Simulation summary

Mg₂IrPd in #123 by r2SCAN meta-GGA → plasma energy ħω_p 5.85 eV, vF,rms 8.33 ×10⁵ m/s, ρ0 × λ 12.5 ×10⁻¹⁶ Ω m², minimum plasma frequency 5.24 eV, maximum Drude plasma frequency 6.13 eV, product of resistivity and electron mean free path along the most favourable axis 11.5 ×10⁻¹⁶ Ω m²
Sc₂RuB₆ in #55 by r2SCAN meta-GGA → plasma energy ħω_p 1.88 eV, vF,rms 3.59 ×10⁵ m/s, ρ0 × λ 55.1 ×10⁻¹⁶ Ω m², minimum plasma frequency 1.24 eV, maximum Drude plasma frequency 2.20 eV, product of resistivity and electron mean free path along the most favourable axis 41.7 ×10⁻¹⁶ Ω m²